First-principles data

cubic Co2AlSi (space group Fm-3m) by PBEsol => elastic Debye temperature 617.0 K
trigonal Na6OTe2 (space group P-3m1) by PBEsol => elastic Debye temperature 258.2 K
tetragonal Rh2Pd (space group I4/mmm) by PBEsol => elastic Debye temperature 427.8 K
orthorhombic Ag5Cu4 (space group Fmm2) by PBEsol => elastic Debye temperature 266.8 K
CaMg3F8 (space group Immm) by PBE0 => elastic Debye temperature 526.6 K
tetragonal In2AlPSb2 (space group I-4m2) by PBEsol => elastic Debye temperature 248.3 K
VCrFeSi (space group F-43m) by r2SCAN (remark: doubtful) => elastic Debye temperature 642.7 K
Y4InS3 (space group I4/mmm) by PBEsol => elastic Debye temperature 354.3 K